DFT results

## rock-salt CsI, electrons in the conduction band
HSE06 with spin–orbit coupling results
Seebeck coefficient at 900 K (doping 1e+18 per cm³): -519 μV/K
Seebeck coefficient at 900 K (doping 1e+19 per cm³): -325 μV/K
Seebeck coefficient at 900 K (doping 1e+20 per cm³): -164 μV/K

## B2 YIn
r2SCAN meta-GGA results
rms displacement along one axis at 0 K (Y): 0.044 Å
rms displacement along one axis at 0 K (In): 0.044 Å

## Lu2MoO6 in C2/c, no. 15, electrons in the conduction band
HSE06 with spin–orbit coupling results
remark: The electrons are so heavy that they may hop rather than move in bands, which the calculation assumes
Seebeck coefficient at 600 K (doping 1e+18 per cm³): -745 μV/K
Seebeck coefficient at 600 K (doping 1e+19 per cm³): -547 μV/K
Seebeck coefficient at 600 K (doping 1e+20 per cm³): -348 μV/K
Seebeck coefficient at 600 K (doping 1e+21 per cm³): -151 μV/K

## MgSc2SnO6 in R3, no. 146, p-type carriers
r2SCAN with spin–orbit coupling results
Seebeck coefficient at 300 K (doping 1e+18 per cm³): 822 μV/K
Seebeck coefficient at 300 K (doping 1e+19 per cm³): 624 μV/K
Seebeck coefficient at 300 K (doping 1e+20 per cm³): 426 μV/K
Seebeck coefficient at 300 K (doping 1e+21 per cm³): 230 μV/K

## Co2FeGeO6 in R3, no. 146
HSE06 hybrid DFT results
electronic permittivity: 5.27
refractive index: 2.30
birefringence: 0.062
reflectance below the gap: 0.155
electronic polarisability: 13.5 Å³ per formula unit

## Y2Mo3O12 in Pba2, no. 32, p-type carriers
HSE06 hybrid DFT results
remark: The holes are so heavy that they may hop rather than move in bands, which the calculation assumes
Seebeck coefficient at 300 K (doping 1e+18 per cm³): 813 μV/K
Seebeck coefficient at 300 K (doping 1e+19 per cm³): 615 μV/K
Seebeck coefficient at 300 K (doping 1e+20 per cm³): 417 μV/K
Seebeck coefficient at 300 K (doping 1e+21 per cm³): 219 μV/K

## Na3P3O6N3H3·H2O in C2, no. 5, electrons in the conduction band
r2SCAN with spin–orbit coupling results
Seebeck coefficient at 600 K (doping 1e+18 per cm³): -501 μV/K
Seebeck coefficient at 600 K (doping 1e+19 per cm³): -305 μV/K
Seebeck coefficient at 600 K (doping 1e+20 per cm³): -130 μV/K

## Sr3Sc2Bi4 in C2/m, no. 12, electrons in the conduction band
r2SCAN with spin–orbit coupling results
remark: The undoped crystal's own electrons and holes change the coefficient by 10 μV/K or more up to 10¹⁹ per cm³ at 300 K, up to 10²⁰ at 600 K and up to 10²¹ at 900 K, and the second set's often at heavier doping and lower temperature too. Those values, of which some even have their sign reversed, hang on the gap, and on giving electrons and holes the same relaxation time. r2SCAN usually makes a gap too narrow. HSE06 gives these bands a gap of 0.49 eV
Seebeck coefficient at 600 K (doping 1e+18 per cm³): 142 μV/K
Seebeck coefficient at 600 K (doping 1e+19 per cm³): 110 μV/K
Seebeck coefficient at 600 K (doping 1e+20 per cm³): -174 μV/K
Seebeck coefficient at 600 K (doping 1e+21 per cm³): -145 μV/K